{"formula": "4H-SiC", "case": "Cr at the Si position (CrSi), 4H polytype, charge +1, spin 1/2, on the hexagonal site of Si, about C1 symmetry, nucleus: C with 1 Cr at 1.89 Å and 3 Si at 1.91 Å, 1.89 Å from the atom with the most spin", "xc": "r²SCAN on HSE06 geometries", "remark": "in a test radical the isotropic part was over 25% off the all-electron value", "isotropic ¹³C hyperfine coupling a [MHz]": -23.4, "axial ¹³C hyperfine coupling b (A∥ = a + 2b) [MHz]": 3.15}